Simulation summary

[r²SCAN+rVV10] (Mg, Hf)-codoped wurtzite AlN (12.5% and 12.5% of cation sites, respectively) with alternating doped and undoped basal planes, stress-free, Al36Mg6Hf6N48 cell, lowest unconstrained path found for polarization reversal in 48 formula units: transition-state cell volume normalized per cation site = 22.73 Å^3, c/a ratio at the transition state = 1.598, calculated E_gap (at the transition state) = 2.96 eV